Calculated properties

Q: What does r2SCAN molecular dynamics give for the recoil ejection of Br from the surface of pristine Ge(100) in the p(2×2) buckled-dimer reconstruction after an uptake of 6.3 Br atoms nm⁻² (PKA: outermost Br with 1 Br–Ge bond to the surface, E_PKA = 3.941 eV, direction: outward normal, cell: 1.28 nm², temperature: 0 K, one trajectory)?
A: The kinetic energy of the Br along the normal (at 17.28 fs) is 3.19 eV, the kinetic energy of the Br along the normal (at 38.39 fs) is 2.12 eV, the kinetic energy of the Br along the normal (at 64.73 fs) is 1.26 eV, the kinetic energy of the Br along the normal (at 98.61 fs) is 0.74 eV and the kinetic energy of the Br along the normal (at 134.61 fs) is 0.54 eV.